HfO2 in the polar orthorhombic Pca2_1 phase ((011) film, -2% biaxial strain, lowest-barrier unconstrained switching path found, 32 f.u.) was studied in HSE06 on r2SCAN+rVV10 geometries (remark: not checked against measurements; the path passes a structure below both polar states), where its energy barrier for polarization reversal equals 25.2 meV per formula unit.
Pca2₁ ZrO2 with 3.12% Mg on cation sites, compensated by vacancies on 1.56% of O sites (ε = -2% (biaxial), (111) film, Zr31MgO63 SQS supercell, uniform P reversal along the tetragonal-mediated path) was studied in HSE06 on r2SCAN+rVV10 geometries (remark: not checked against measurements; probably an upper bound), where its energy barrier for polarization reversal equals 24.1 meV per formula unit.